Calculated properties

At the ωB97X-D3(BJ) level, the product complex of the gas-phase ligand exchange CoCl2 + Al(C2H5)3 → Co(C2H5)Cl + Al(C2H5)2Cl (quartet) shows a ΔS with respect to the free reactants at 298 K and 1 bar of -162.3 J/(mol K), a length of the extra chlorine-aluminum bond connecting the two reaction partners of 2.30 Å, a Mayer bond index of the additional Cl–Al bond joining the two reactants of 0.60, a net Hirshfeld charge on the first reactant moiety of 0.10 e and a summed atomic spin populations Σρ_spin of the reactant 1 fragment of 2.79.
According to ωB97M-V/C-PCM//B3LYP-D4, Si(OH)3-OPO(OH)2 + H2O (NH3-assisted) in aqueous solution, Si-O bond cleavage (phosphosilicate glass cluster model) (3 additional explicit water molecules, 1 M etchant, associative pathway, not the lowest path found) (remark: this method missed its lab check) has a ΔG‡ at 25 °C (maximum rise in G from the reactants or any prior minimum) of 51.0 kJ mol⁻¹.
At the rev-vdW-DF2 level, the reaction AlH(CH3)* → AlH* + CH3* on Al/Ru-terminated RuAl(110) (remark: this method missed its lab check) shows a reaction barrier measured from the adsorbed reactant of 1.49 eV.
At the HISS level, near-interface Ga_As in an Al2O3/GaAs(001) stack with an As-terminated GaAs surface (3.4 Å into the GaAs from interface 2, the lower As-terminated (001) face of GaAs against Al2O3, at a site bonded to 4 Ga) (remark: one site in one model; shallow levels aren't counted) shows a most stable defect charge state with the Fermi energy at the valence-band maximum of GaAs of 0.00 e and a stable charge state at the CBM of GaAs of -2 e.
At the one-shot HSE06 on r2SCAN+rVV10 orbitals and geometries level, a freestanding anatase (I41/amd) TiO2 (101) slab with 6 cation layers (dopants in the surface cation layer: 1 Ge for Ti in a bare 2×1 cell of 39 Å²) (remark: the same calculation in r2SCAN+rVV10 missed its lab check) shows a segregation energy of Ge from the film's middle, negative if favorable of 0.054 eV per Ge.
At the HSE06 ΔSCF on r2SCAN+rVV10 geometries level, an N atom (in a molecule with no bond to the surface; bonded to 2 H and N; accepting an H bond from O; one of 2 alike) of intact adsorbed N2H4 on Si(100)-(2×1) with one OH and one H coadsorbed on each dimer in a non-alternating arrangement along the row (areal coverage of 0.85 per square nanometer) (remark: not checked against measurements; the surface is metastable, as it has a lower form) shows a ΔBE(N 1s) vs. N bonded to 2 H and N in N2H4(g) of -0.34 eV.
At the PBEsol on rescaled r2SCAN geometries level, Ar trapped at a vacancy of Ir in IrSi (space group Pnma) (Ar next to 1 Ir and 5 Si, host Si displaced off the lattice sites, including the vacancy's formation, Ar taken from Ar gas, removed Ir referred to the pure element) (remark: not checked against measurements) shows a solution energy without ZPE correction of 7.36 eV and a solution energy including r2SCAN zero-point energy of 7.40 eV.
According to r2SCAN+rVV10, the reaction Y-O + NH3 → Y-NH2 + H-O of one molecule with one Y-O bond in vitreous Y2Si2O7 (at one 2.3 Å bond picked as typical, with the attacked Y bonded to 7 O, and the leaving O to 4 Y at angles of 98°, 105° and 125° to the bond, with the molecule beside it, before it reacts) (remark: a learned potential made the glass; other bonds change too) has an internuclear distance r between the attacked yttrium and the leaving oxygen of 2.25 Å, an Y(attacked)–N(molecule) distance of 2.72 Å, a separation of the migrating hydrogen from the molecule-derived nitrogen of 1.03 Å and an O(leaving)–H(transferred) distance of 5.36 Å.
According to r2SCAN on HSE06 geometries, a substitutional Hf dopant in cubic C (space group Fd-3m) (charge +1, spin 1/2, about Cs symmetry, nucleus: C with 4 C at 1.49 to 1.58 Å and 1 Hf at 2.54 Å, 1.49 Å from the atom with the most spin, mean of 2 alike) (remark: in a test radical the isotropic part was over 25% off the all-electron value) has an isotropic ¹³C hyperfine coupling constant of -4.60 MHz and a b(¹³C) (where A∥ = a + 2b) of 3.09 MHz.
According to ωB97M-V/SMD//B3LYP-D4, the cleavage of the Ga–O bond by aqueous HF2⁻ in the GaCl2(H2O)-OGa(OH)2(H2O) cluster model of Ga2O3 (1 M etchant, 3 more waters treated explicitly, bond from the metal to the incoming group forms first) (remark: this method missed its lab check; includes the metal's uptake of water; the metal may hold too few waters; forms with a further bridge, which can be much lower, were left out) has a ΔE_el(separated reactants → reactant complex) of -87.7 kJ mol⁻¹, a ΔE_elec of TS1 (Ga-F formation) vs. separated reactants of -84.5 kJ mol⁻¹, a ΔE_el(INT1, bond intact, new non-aqua ligand on the metal) vs. separated reactants of -120.3 kJ mol⁻¹, a ΔE_TS2 vs. isolated reactants, Ga-F formation + H transfer of -86.0 kJ mol⁻¹, an electronic energy of the second intermediate (bond intact, new non-water ligand on the metal) relative to separated reactants of -127.8 kJ mol⁻¹ and a ΔE(TS3, Ga–O cleavage) relative to isolated reactants of -103.9 kJ mol⁻¹.
At the r2SCAN meta-GGA level, an O atom (bonded to 1 In, 2 Ga and 1 Zn; 3.91 Å from the defect) at interstitial H (charge +1; as a hydroxyl; nearest metals Ga at 2.2 Å, Zn at 2.3 Å, Zn at 2.3 Å, Zn at 2.7 Å and Zn at 2.8 Å) in amorphous In-Ga-Zn oxide (In:Ga:Zn = 1:3:6) (remark: such values missed their lab check; a learned potential made the glass; includes a lasting rearrangement of the glass) shows a NQCC C_Q for ¹⁷O of 2.95 MHz and a quadrupolar asymmetry parameter η_Q of 0.65.
According to r2SCAN+rVV10, the reaction Si-N + HCl → Si-Cl + H-N of one molecule with one Si-N bond in vitreous Hf2Si2O5N2 (for one typical Si–N bond of length 1.7 Å, Si bound to 2 O and 2 N, departing N bound to 3 Si, Si–N–Si angles of 122° and 123° to this bond) (remark: a learned potential made the glass; other bonds change too; the molecule splits at another bond first) has a zero-point vibrational energy correction to the reaction energy (isolated molecule and bare glass as reactants) of 0.15 eV.
According to DFT (PBEsol), the band of the antisymmetric Ti-O stretch of O bonded to three Ti (16 modes per cell) on TiN(111), with a full layer of O in the places of the next N, and H on one O in three (0.9 nm² cell) (remark: not checked against measurements; an idealized termination) has an IR intensity per cell from the dynamic dipole normal to the surface of 0.0 km/mol.
At the r2SCAN+rVV10 level, polar orthorhombic (Pca21) HfO2 with Be on 3.12% of the cation sites and compensating vacancies on 1.56% of the O sites ((001) film at -2% biaxial strain, one quasi-random Hf31BeO63 cell, uniform polarization reversal through the tetragonal structure) (remark: this method missed its lab check; the tetragonal structure is distorted; real films switch at far lower fields) shows an intrinsic coercive field for forward switching, from the steepest slope of the energy path of 15.9 MV/cm and an intrinsic coercive field for backward switching, from the steepest slope of the energy path of 13.8 MV/cm.
According to RPBE on r2SCAN+rVV10 geometries, a tetragonal P4mm BaTiO3(001) slab between two VN(001) contacts held at the same potential (16 cation planes thick, ending in TiO2 below and BaO above, rock-salt VN strained to fit the film, abrupt single-domain model, polarized toward the top interface) (remark: the same calculation in HSE06 missed its lab check; carriers spilled into the film in r2SCAN+rVV10, so barriers and fields reflect a pinned band edge, not the interface) has a φ_Bn at the interface where P points from the electrode into the film of -0.15 eV, an electron injection barrier at the electrode to which the polarization points of -0.07 eV, a hole barrier height for polarization directed away from the interface of 2.06 eV and a depth of the valence-band maximum below the electrode Fermi level (P toward the interface) of 1.98 eV.
At the transition-state theory on r2SCAN+rVV10 level, the reaction O-W(NtBu)2(NMe2)* + NH3 → O-W(NtBu)2(NH2)* + HNMe2 (co-reactant's ligand exchange; following O-H* + W(NtBu)2(NMe2)2 → O-W(NtBu)2(NMe2)* + HNMe2; the grafted W is bonded to one O of the surface) on α-cristobalite SiO2(101) at a hydroxyl coverage of 4.9 nm⁻² (one OH per silanol Si) (1.63 nm² supercell) (remark: this method missed its lab check on barriers; a higher saddle may lie on the way; the products lie above the transition state) shows a log10 of the number of barrier crossings per second per free site from the gas at 1 Torr and 100 °C of -1.7, a log10 of the number of barrier crossings per second per free site from the gas at 1 Torr and 200 °C of -1.1, a log10 of the number of barrier crossings per second per free site from the gas at 1 Torr and 300 °C of -0.7, a log10 of the number of barrier crossings per second per free site from the gas at 1 Torr and 400 °C of -0.4, a log10(k/s⁻¹) from the adsorbed state at 100 °C of 0.0 and a log10(k/s⁻¹) from the adsorbed state at 200 °C of 2.3.
At the RPBE ΔSCF on r2SCAN+rVV10 geometries level, an O atom (bonded to C and Hf) of intact adsorbed Hf(OtBu)4 on clean Ru(0001) (areal coverage of 0.63 per square nanometer) (remark: not checked against measurements) shows a core-level O 1s binding-energy shift (relative to O bonded to C and Hf in gaseous Hf(OtBu)4, after adding the adsorbate-free surface's work function) of -0.35 eV.
At the DD-PBE0 on HSE06 geometries level, Cl replacing O paired with Ca replacing Ga in β-Ga2O3 (charge +1, spin 1/2, on the O site with 3 Ga at a mean 1.91 Å and the Ga site with 6 O at a mean 2.00 Å, about C1 symmetry, nucleus: O with 2 Ga at 1.91 to 2.07 Å and 1 Ca at 2.36 Å, with the most spin) shows a ¹⁷O hyperfine coupling (A_xx + A_yy + A_zz)/3 of -53.5 MHz, an electron–nuclear dipolar coupling constant T for ¹⁷O (A∥ = A_iso + 2T) of -130 MHz, a ¹⁷O C_Q of -14.5 MHz and a N↑ − N↓ in the atom's Voronoi cell of 0.884 electrons.
According to RPBE//rev-vdW-DF2, the reaction cyclo[C(CC)CHCHCHCH]* → CHCHCHCHCCC* on Mo(110) precovered with 10.7 O per nm² (surface cell area 1.12 nm²) (remark: the layer rearranges into a higher form than its reference, and a lower one may exist; the layer has a lower arrangement that the search missed; the barrier may be far too high, as the path may not begin at the reactant's lowest pose) has a reaction barrier measured from the adsorbed reactant of 1.55 eV and a reverse activation barrier from the adsorbed product of 1.03 eV.
At the TASK on r2SCAN geometries level, Cd-substituted 4H-SiC (P63mc, 6.25% of Si atoms replaced, dopant density 3.0×10²¹ cm⁻³) (neutral dopant in a periodic supercell, hexagonal site with 4 C neighbors, undoped r2SCAN lattice parameters, 3m site symmetry, without SOC) (remark: not checked against measurements; another form is close in energy, and other methods may prefer it; the valence band edge is ill-defined) shows a computed mean energy of the lowest majority-spin impurity band in the gap above the valence band edge of 0.26 eV, a computed E_min(IB, majority spin) − E_VBM for the lowest in-gap impurity band of -0.03 eV, a computed top of the lowest impurity band in the majority-spin channel in the band gap, measured from the valence band maximum of 0.97 eV, an occupancy of the lowest majority-spin impurity band in the band gap of 82 %, a localisation on the Cd atom of the lowest majority-spin in-gap impurity band of 21 % and a share on Cd's neighbours of the lowest majority-spin impurity band in the gap of 45 %.
At the RPBE//rev-vdW-DF2 level, the reaction Ta(N(CH3)2)5(NH)* + H* → Ta(N(CH3)2)4(NH)* + HN(CH3)2* on N-terminated ε-TaN(10-11) shows an E_act vs. separately adsorbed reactants of 1.70 eV.
According to r2SCAN + Landauer transport, manganese replacing aluminum at a Σ5 (210)[001] symmetrical tilt boundary in CsCl-structured NiAl (solute coverage of 5.45 nm⁻²) (remark: this method missed its lab check on pure metals' clean boundaries; what a magnetic solute adds depends strongly on the functional; may not be converged) has a spin-up specific resistance of 1.95 fΩ m² and an AR_↓ of 2.43 fΩ m².
According to CCSD(T)//ωB97X-D3(BJ), the conversion of CuCl(g) and GeH3(g) into Cu(g) and GeH3Cl(g) via abstraction (remark: the same calculation in ωB97M-V missed its lab check on transition metals' reaction enthalpies) has a reaction enthalpy ΔH_r (298 K) of -38.9 kJ mol⁻¹.
According to PBEsol on HSE06 geometries, a N vacancy defect paired with Hf replacing Si in β-Si3N4 (charge -2, spin 1/2, on the N site with 3 Si at a mean 1.74 Å, about Cs symmetry, nucleus: Si with 4 N at 1.68 to 1.75 Å, 3.29 Å from the atom with the most spin) has a N↑ − N↓ in the atom's Voronoi cell of 0.008 electrons.
At the rev-vdW-DF2 level, a single Zn adatom on monolayer 1T-PtSe2 (remark: the same calculation in r2SCAN+rVV10 missed its lab check on barriers) shows an E_a for hopping along the fast-diffusion direction of 0.026 eV.
At the rev-vdW-DF2//r2SCAN+rVV10 level, the reaction Si(SiH3)4(g) → Si(SiH3)3* + SiH3* (dissociative adsorption) at the two atoms of one dimer (bare Ge and bare Ge) on otherwise H-covered Ge(001)-2×1 (2.56 nm² cell) (remark: r2SCAN+rVV10 missed its lab check on barriers; a lower path may exist) shows an energy barrier measured from the adsorbed state of 0.91 eV, a transition state energy with respect to the isolated reactants of 0.32 eV, a reverse activation barrier E_a(rev) of 2.20 eV and an effective energy barrier (largest climb from any state to any later state on the path) of 0.91 eV.
According to rev-vdW-DF2//r2SCAN+rVV10, the reaction LaCl3(PMe3)* + 3 H* (on O) → La vacancy holding 3 H + LaCl3(PMe3)(g) at a top La atom (originally bonded to 6 O) on bare h-La2O3(0001) slab (1.20 nm² surface cell) (remark: not checked against measurements; a state may be metastable) has a desorption energy of the etching product of 4.01 eV.
At the r2SCAN on HSE06 geometries level, a N vacancy defect paired with Li replacing Al in wurtzite AlN (charge 0, spin 1/2, about Cs symmetry, nucleus: Al with 3 N at 1.82 to 1.84 Å, 3.45 Å from the atom with the most spin) shows a ²⁷Al nuclear quadrupole coupling constant (NQCC) of 25.8 MHz and a N↑ − N↓ in the atom's Voronoi cell of 0.141 electrons.
At the LAK on r2SCAN geometries level, an In atom (bonded to 6 O; 3.89 Å from the defect) at an O vacancy holding two H (charge 0; as two H on metals; the missing O was bonded to 3 In and 1 Zn; nearest metals In at 2.0 Å, Zn at 2.1 Å, In at 2.2 Å, In at 2.3 Å and Zn at 3.6 Å) in amorphous In-Ga-Zn-O (In:Ga:Zn = 2:1:2) (remark: such values missed their lab check, which had only other elements; a learned potential made the glass) shows a C_Q (e²qQ/h) of ¹¹⁵In of -310 MHz.
According to RPBE//rev-vdW-DF2, the reaction H2O* + O* → 2 OH* on Ir(211) precovered with 9.1 O per nm² (surface cell area 1.09 nm²) (remark: not checked against measurements; the layer rearranges into a higher form than its reference, and a lower one may exist; the layer has a lower arrangement that the search missed; the search may have missed a lower arrangement of the layer) has a reaction energy E_rxn, non-interacting separate adsorbates of -0.02 eV.
According to rev-vdW-DF2, an ordered monolayer of the thiol C18H38S (R-SH → RS* + H*, R = octadecyl, H* on a surface anion) on bare RuO2(110) (5.1 molecules per nm², 2 per cell) (remark: this kind of calculation missed its lab check; r2SCAN+rVV10's magnetism here may be an artefact; such tilts were far too large; without spin, though the layer may be magnetic) has an average tilt of the tails away from the perpendicular to the surface of 19 deg.
According to HSE06 on r2SCAN geometries, a Ga atom (bonded to 4 O; 2.35 Å from the defect) at interstitial H (charge -1; as a hydroxyl; nearest metals Ga at 2.3 Å, Zn at 2.6 Å, In at 2.7 Å, Ga at 2.7 Å and Ga at 3.0 Å) in amorphous In-Ga-Zn-O (In:Ga:Zn = 3:2:1) (remark: such values missed their lab check; a learned potential made the glass; it may ionize in a larger cell; metals trap two of the electrons, and in HSE06 such forms are almost never as stable as charge +1) has a ⁷¹Ga QCC (C_Q) of -16.9 MHz.